First-principles data

Calculations on BaMgZrSe4 (#125) ((001) biaxial strain, ε_∥ = +2.4%, ε_⊥ = 0) with r²SCAN yield a softest optical mode frequency at q = 0 (negative if unstable) of 36.90 1/cm, a one-third of the trace of the high-frequency dielectric tensor of 4.458, a directionally averaged long-wavelength refractive index of 2.111 and an extraordinary minus ordinary refractive index of -0.030.
Calculations on K3VO4 (#44) with PBEsol yield a harmonic mean of the directional hole effective masses of 2.815 m_0.
With r2SCAN+rVV10, we obtain for YSc2In3N6 (P-3m1) an atomic volume of 12.4 Å3/atom.
With PBEsol, we obtain for HfW2TiSi4 (#6) (remark: doubtful) an EPC constant λ of 0.228 and an electron mean free path λ (300 K) of 7.280 nm.